Sr4Fe4O11 [P4/mmm], double counting: following, kelvin: 600 by PBEsol+DMFT at 600 K -> proportion of states on the magnetic ions at that gap's poorer edge 25 %
CuCr2TeS2Cl [P41] by r²SCAN -> largest atomic magnetic moment 2.89 Bohr magnetons, magnetization 0.50 T, min(E_non-FM) − EFM 18 meV per magnetic atom
Cs2HgMnCl6 [Fm-3m], pair: Hg Mn by a learned potential -> lowest antisite-pair formation energy from a machine-learning interatomic potential -0.11 eV, relative energy of the lowest alternative ordering in a small cell (MLIP) -12 meV atom⁻¹
Cs2BaBr4 [I-42d], gap: HSE06, wavelength: 589, thickness: 500 by r2SCAN+rVV10 with independent particles and HSE06's gap, at long wavelengths -> index of refraction n(λ → ∞) at the independent-particle level 1.77, long-wavelength birefringence in the independent-particle approximation 0.012
PbCr2O8 [P-3m1] by r2SCAN+rVV10 -> volume per atom 14 Å³/atom
Na2CuBe3P3 [P63mc] by r2SCAN+rVV10 -> formation energy from the elements -0.4 eV atom⁻¹
Be7Se4S3 [C2] by HSEsol -> theoretical minimum direct band gap 3.77 eV, mass density 3.62 g cm⁻³, ΔE vs. competing phases 10 meV atom⁻¹
BaNi2CoO6 [P312] by r²SCAN (remark: the magnetic order is undecided) -> largest atomic magnetic moment 0.84 Bohr magnetons, magnetization 0.09 T, min(E_non-FM) − EFM 1 meV per magnetic atom
CdCl2-type NiCl2 [R-3m] by r2SCAN+rVV10 -> mass density 3.66 g cm⁻³, ΔE vs. competing phases -369 meV atom⁻¹, cohesive energy per atom 3.64 eV atom⁻¹; vs expt.: density 3.55 g/cm³, cohesive energy 3.33 eV per atom
Ba2MnPoO6 [Fm-3m] by r2SCAN+U -> magnetic moment 0.0 μB/atom
HfGaAl [Imma] by r²SCAN -> B0 128 GPa
CoNiBe4 [P4/mmm] by r²SCAN -> volume per atom 8 Å³/atom
Ir2SbAsTe2 [P21] by r2SCAN+rVV10 -> volume per atom 21 Å³/atom
CsCoFeO4 [P312], transition: Néel by PBE force theorem, mean field -> Néel temperature in the mean-field approximation (force theorem) 2631 K
Cs2KYBr6 [P42/m] by HSE06 -> theoretical minimum direct band gap 5.40 eV
RbFe2F6 [Imma] by r²SCAN -> formation energy from the elements -2.7 eV atom⁻¹
Tl3IrF6 [P-3m1] by HSE06 -> theoretical minimum direct band gap 3.24 eV
LiMnF4 [P21/c] by HSE06 -> Eg^HSE06 3.74 eV
CsRb2HfF7 [P4/mbm], compare: mixture by PBE -> V_atom (PBE) 21.03 Å³/atom, formation energy ΔEf at the Perdew–Burke–Ernzerhof level -3.279 eV atom⁻¹
NiRuAs [P4/nmm] by PBE -> theoretical bandgap 0.0 eV
Li3LaI6 [Amm2] by r2SCAN+rVV10 -> mass density 4.52 g cm⁻³, ΔE vs. competing phases 62 meV atom⁻¹, cohesive energy per atom 3.25 eV atom⁻¹
Ni3Pt3Ge2Si [P-62m] by r²SCAN -> volume per atom 13 Å³/atom
cubic perovskite KNiF3 by r2SCAN+U fit to orders, Monte Carlo -> antiferromagnetic ordering temperature T_N by total-energy mapping 192 K; vs expt.: Néel temperature 246.4 K (cubic)
Hf(SO3)2 [P21/c] by r²SCAN -> magnetic moment 0.0 μB/atom